Calculated properties

According to LAK on r²SCAN geometries, a Ga atom (bonded to 4 O; 3.30 Å from the defect) at an O vacancy holding two H (charge 0; as two H on metals; the missing O was bonded to 2 In, 1 Ga and 1 Zn; nearest metals Zn at 1.7 Å, Ga at 2.0 Å, In at 2.8 Å, In at 2.8 Å and In at 3.2 Å) in amorphous In-Ga-Zn oxide (In:Ga:Zn = 3:2:1) (remark: such values missed their lab check; a learned potential made the glass; includes a lasting rearrangement of the glass; the sign means little, as η is near 1) has a nuclear quadrupole coupling constant C_Q of ⁷¹Ga of 16.8 MHz.
According to HSE06 on r²SCAN geometries, a Ga atom (bonded to 5 O at 1.87 to 1.98 Å) in amorphous indium gallium oxide with an atomic In:Ga ratio of 1:2 (melt-quench model no. 5, without defects) (remark: such values missed their lab check; a learned potential made the glass) has a nuclear quadrupole coupling constant C_Q of ⁷¹Ga of -17.2 MHz.